Simulation summary

Q: What does HSE06 give for the (101) face of MnCo$_{5}$ in P4/mmm (7.1 Å thick) (remark: doubtful)?
A: The work function φ is 4.3 eV.

Task: estimate the HISS result for KNaTeBr6 in P312.
Answer: conduction-band effective mass 1.33 m0

Q: What does r²SCAN give for Co$_{8}$Ga in I4/mmm?
A: The electronic density of states near the Fermi level (within about 0.2 eV) is 0.635 states/eV per atom, the spin polarisation of the electronic states near the Fermi level is -54.92 %, the Hill-averaged shear modulus G$_{H}$ is 88.97 GPa, the Hill Young's modulus E$_{H}$ is 231.8 GPa, the C$_{11}$ is 357.0 GPa and the C$_{12}$ is 71.99 GPa.

Q: What does LDA give for the (110) face of CaYCu$_{2}$Ga$_{4}$ in Amm2 (7.1 Å thick) (remark: doubtful)?
A: The electronic density of states near the Fermi level (within about 0.2 eV) is 0.378 states/eV per atom.

Task: estimate the TM result for Ru-site Mo in RuCuAl in F$\bar{4}$3m (6.25% Mo doping).
Answer: maximum local spin moment 0.808 μB

Task: estimate the HSE06 result for a neutral Sb monovacancy in ScSbO$_{4}$ in P2$_{1}$/c (24 atoms per supercell).
Answer: calculated largest energy gap near the Fermi level 2.276 eV, calculated electronic gap between occupied and empty levels 2.276 eV, net spin magnetic moment per cell 5 μB and maximum local spin moment 1.101 μB

Q: What does SCAN+rVV10 give for a neutral Ru-on-Rh antisite defect in RuRh$_{2}$Pt$_{6}$ in C2/m (36 atoms per supercell)?
A: The electronic density of states near the Fermi level (within about 0.4 eV) is 1.358 states/eV per atom.

Q: What does r²SCAN give for Cd4FeOSe4 in I-4?
A: The magnetization M is 0.4 Bohr magnetons per atom.

Task: estimate the r²SCAN result for the (100) face of SrMg$_{2}$PtGa in I4mm (8.7 Å thick).
Answer: electronic density of states near the Fermi level (within about 0.2 eV) 0.523 states/eV per atom

Task: estimate the r²SCAN+rVV10+SOC result for the (010) face of Ti$_{3}$Ru in Cmcm (17.7 Å thick).
Answer: electronic density of states near the Fermi level (within about 0.2 eV) 0.913 states/eV per atom

Task: estimate the PBEsol result for Hg$_{2}$ZnS$_{3}$ in Cmc2$_{1}$ (remark: without LO-TO splitting).
Answer: highest phonon wavenumber at q = 0 (without LO–TO splitting) 312 cm-1

Task: estimate the PBEsol result for U-site vanadium in Na$_{4}$UO$_{5}$ in I4/m (1-in-4 replacement).
Answer: unit-cell edge length a 7.450 angstrom, lattice parameter c 4.666 angstrom, mean dopant–neighbour distance over the 4 closest atoms 1.805 angstrom and ΔV$_{atom}$/V$_{atom}$ -1.330 %

Q: What does GFN1-xTB (tight binding) give for NbPtS$_{3}$Se in Pm (remark: doubtful: it relaxed to a cell whose proportions differ from the given one's by over 8%)?
A: The electronic density of states near the Fermi level (within about 0.4 eV) is 0.646 states/eV per atom.

Q: What does r²SCAN give for the (010) face of CuSbSe in Pnma (8.2 Å thick)?
A: The nearest-neighbor distance averaged over all atoms is 2.429 angstrom, the film thickness (nucleus to nucleus) is 6.688 angstrom and the shortest interatomic distance is 2.339 angstrom.

Task: estimate the LDA result for La$_{5}$Co$_{2}$Ge in Fmmm.
Answer: electronic density of states near the Fermi level (within about 0.4 eV) 0.963 states/eV per atom

Q: What does PBEsol+D3(BJ) give for a neutral Ga interstitial in GaAlSb$_{2}$ in C222 (24-atom supercell, referenced to the pure elements) (remark: doubtful: it includes the strain energy of another functional's geometry)?
A: The ΔE$_{f}$ is 1.3 eV.